According to r2SCAN, substitutional Si neighboring interstitial Li in Ge (at the experimental lattice parameters, charge state +1) has a Bader charge of Ge (mean over 2 atoms 2.0 Å from the defect's centre) of -0.21 e, a Bader charge of Ge (mean over 4 atoms 3.2 Å from the defect's centre) of -0.07 e, a Bader charge of Ge (mean over 2 atoms 3.4 Å from the defect's centre) of -0.07 e, a Bader charge of Ge (mean over 2 atoms 3.5 Å from the defect's centre) of -0.14 e, a Bader charge of Ge (one atom 4.3 Å from the defect's centre) of -0.07 e and a Bader charge of Ge (mean over 3 atoms 5.1 Å from the defect's centre) of 0.01 e.